First-principles data

* Ba2MgCd3Ge4 in C222, +0.5% equibiaxial strain in (001): hybrid DFT (HSE06) (remark: doubtful) electronic DOS in a window of about ±0.2 eV centered on the Fermi energy 0.243 states/eV per atom
* titanium orthosilicate in I-4: rMS-RPBEl (remark: doubtful) hole effective mass (harmonic mean over directions) 1.685 m0
* LuPt in Cmcm, keeping the YPt lattice: DFT (r2SCAN) (remark: without LO-TO splitting) top zone-centre optical mode 115 cm^-1
* Li2ZnSnS2Se2 in C2: DFT (PBEsol) Debye temperature (elastic) 246.4 K
* ZrTaFeAl3 in R3m: rMS-RPBEl computed VBM–CBM gap 0.00 eV
* Ga2AlP3 in I-4m2: DD-r2SCANH computed smallest valence-to-conduction band gap at the same k-point 2.590 eV
* Nb4InC2Te in P-6m2: DFT (r2SCAN) density ρ 8.260 g/cm^3, mean nearest-neighbour (NN) spacing 2.401 Å, length of lattice vector a 3.300 Å, c-axis length 13.60 Å, average Te-site bond length (6 nearest neighbors) 2.890 Å
* Ti3Si3Mo2Ru4 in I4/mmm: DFT (PBEsol) ΔHf -0.67 eV atom⁻¹
* SnGe2Pb2 in Cm: PET-MAD-S 1.6 (machine-learned potential) (remark: without LO-TO splitting) top zone-centre optical mode 240 cm^-1
* B4PAs2Sb in R3m, +1% equibiaxial strain in (11-20): hybrid DFT (HSE06) mean atomic volume 14.4 Å³ per atom
* silver(I) phosphate in R3c: DFT (r2SCAN) wavenumber of the lowest-lying optical phonon at the Brillouin zone centre (negative if imaginary) 28.83 cm^-1
* Ca2AuSb in P4/mmm: PET-OMat-S (machine-learned potential) compression modulus 42 GPa
* MgZrGa6 in P4/mmm: AM05 electronic DOS in a window of about ±0.2 eV centered on the Fermi energy 0.358 states/eV per atom
* Rb2CaCl2I2 in I4/mmm, at 4.5 gigapascals: hybrid DFT (HSE06) computed VBM–CBM gap 5.45 eV
* Ga4NP2Bi in Pmm2: DFT-LDA electronic DOS in a window of about ±0.2 eV centered on the Fermi energy 0.230 states/eV per atom
* Ga2AlB2N5 in Cm: DFT (r2SCAN) mean atomic volume 8.8 Å³ per atom